Calculated properties

crystal & space group & case & experimental value & functional & remark & result \\
\hline
WTi2VO8 & Cmmm & - & - & PBEsol & not the ground state & volume per atom 10.5 A^3/atom \\
GaS & R-3m & Ta substituting for Ga, 1 in 14 & - & LDA & doubtful: it includes the strain energy of another functional's geometry & substitution energy E$_{sub}$ 2.52 eV \\
cherepanovite (RhAs) & - & (100) facet, thickness t = 14.1 Å & - & SevenNet-l3i5 (machine-learned potential) & - & surface energy γ 0.99 J/m² \\
Cu$_4$Au$_5$Ge & P4/mmm, tetragonal & - & - & HSE06 & doubtful: it includes the strain energy of another functional's geometry & E$_{form}$ -0.01 eV atom⁻¹ \\
Nb8Pd & Fmmm & (001) surface, 20.6 Å film & - & PBEsol & - & near-Fermi-level density of states (DOS, window half-width ≈ 0.2 eV) 1.042 states/eV per atom \\
Cu$_3$AgCa$_2$P$_4$ & P$\bar{4}$m2, tetragonal & point defect Sb$_{\mathrm{P}}$ (site 3 of 3), 25% Sb doping & - & HSEsol & - & near-Fermi-level density of states (DOS, window half-width ≈ 0.4 eV) 0.257 states/eV per atom \\
bridgmanite (MgSiO$_3$) & Pnma, orthorhombic & point defect Pt$_{\mathrm{Mg}}$, 1/8 substitution & undoped MgSiO3 (enstatite, Pbca): band gap 8.8 eV (300 K, normal-incidence specular reflectance) & HSE06 & - & calculated max. energy gap near E$_F$ 2.914 eV; calculated electronic gap between occupied and empty levels 2.914 eV; net magnetic moment of the simulation cell (spin only) 2 Bohr magnetons; maximum site-projected spin moment 1.286 Bohr magnetons \\
Pt$_5$CrP & P4/mmm, tetragonal & - & - & PBEsol & - & near-Fermi-level density of states (DOS, window half-width ≈ 0.4 eV) 0.732 states/eV per atom; DOS spin polarization near E$_F$ 70.46 %; maximum site-projected spin moment 3.023 Bohr magnetons \\
Al$_3$Ga$_3$N$_2$P$_4$ & Pm, monoclinic & point defect Ga$_{\mathrm{Al}}^{0}$ (site 2 of 3), simulation box of 24 atoms & - & HSE12s & - & calculated max. energy gap near E$_F$ 0.994 eV; calculated electronic gap between occupied and empty levels 0.994 eV \\
RhCo4 & R-3m & - & - & PBEsol & - & E$_{form}$ 0.08 eV atom⁻¹ \\
Ir$_5$Mn & Cmmm, orthorhombic & - & - & r2SCAN & - & calculated band-gap energy 0.00 eV \\
chalcopyrite CuBSe$_2$ & I$\bar{4}$2d, tetragonal & point defect W$_{\mathrm{Cu}}$, 1/8 substitution & - & WC & - & net magnetic moment of the simulation cell (spin only) 0.999 Bohr magnetons; maximum site-projected spin moment 0.435 Bohr magnetons \\